DFT results

Ti2NbV2Fe in C2/m, (100)-plane biaxial strain: -3%; r2SCAN meta-GGA; calculated energy band gap: 0.00 eV
Ga2Al2BAs5 in R3m, (10-10)-plane biaxial strain: +1.5%; r2SCAN50; calculated smallest direct gap: 2.968 eV; ΔE vs. the undeformed cell: 5.712 meV per atom; mean in-plane normal stress in the tension-positive convention: 2.924 GPa
LaTi2PdAu in I4mm; r2SCAN meta-GGA (remark: without LO-TO splitting); highest Γ-point phonon frequency: 244 cm-1
CaIn2PbBr6 in R3; PET-OMat-S (machine-learned potential); formation enthalpy: -1.29 eV per atom
Nb5Ir in Cmmm; DFT (PBEsol); density of electronic states g(E) within roughly 0.2 eV on either side of the Fermi level: 0.725 states/eV per atom; G_VRH: 74.66 GPa; polycrystalline Young's modulus (Hill): 200.7 GPa; Poisson's ratio (Voigt–Reuss–Hill average): 0.344; speed of sound (longitudinal, polycrystalline): 5.391 km/s; speed of sound (shear waves, polycrystal): 2.628 km/s
Cd2Hg2ZnSe5 in R3m, (10-10)-plane biaxial strain: +2.4%; r2SCAN meta-GGA (remark: without LO-TO splitting); highest Γ-point phonon frequency: 210 cm-1
Ca2Zn3Si in R-3m; DFT-LDA; density of electronic states g(E) within roughly 0.2 eV on either side of the Fermi level: 0.452 states/eV per atom
TiP2O6F2 in P-3m1, (0001)-plane biaxial strain: -0.75%; optB88-vdW (remark: doubtful: it relaxed to a cell whose proportions differ from the given one's by over 8%); ΔE vs. the undeformed cell: 1.060 meV per atom; mean in-plane normal stress in the tension-positive convention: -1.877 GPa